Formula	Symmetry	Functional	Result
Ba2Ir2Sn	C2/c	r2SCAN	46 component of the elastic stiffness tensor in Voigt notation 0.3 GPa
C8H10N2O2	P21	r2SCAN+rVV10	ΔH_f -0.20 eV per atom
Sr3Cu6Ga5	Immm	r2SCAN	perceptual lightness L* 82; CIE 1976 a* coordinate -1; CIELAB b* 9; C* (CIELAB color) 9
Mg14FeCrO16	Pmmm	r2SCAN+U	magnetization M 0.00 Bohr magnetons per atom